GaAlSr [P-6m2, #187] by PET-OMat-S (machine-learned potential) => lowest optical phonon frequency at Γ (imaginary shown as negative) 92.50 cm^-1
Mo2Se3S, 2D sheet by PBE => lowest optical phonon frequency at Γ (imaginary shown as negative) 112.4 cm^-1
Ta2Zr [Fd-3m, #227] by PBEsol => lowest optical phonon frequency at Γ (imaginary shown as negative) 50.54 cm^-1
WMgZn2O6 [I4/m, #87] by LDA+U => lowest optical phonon frequency at Γ (imaginary shown as negative) -282.8 cm^-1
KLaTi2O6 [Amm2] by MACE-MPA-0+D3(BJ) (machine-learned potential) (remark: doubtful) => lowest optical phonon frequency at Γ (imaginary shown as negative) 51.64 cm^-1
trigonal Se [P3221], +1.6% biaxial strain in the (0001) plane, other dimensions held by PET-MAD-S 1.6+D3(BJ) (machine-learned potential) (remark: doubtful: it relaxed to a cell whose proportions differ from the given one's by over 8%) => lowest optical phonon frequency at Γ (imaginary shown as negative) 88.24 cm^-1
α-cadmium sulfate, (001) in-plane biaxial strain of +3% by PET-OMAD-S (machine-learned potential) => lowest optical phonon frequency at Γ (imaginary shown as negative) 63.72 cm^-1
GeSi3 [P-4m2, #115], (100) in-plane biaxial strain of -1% by GFN1-xTB (tight binding) => lowest optical phonon frequency at Γ (imaginary shown as negative) 96.30 cm^-1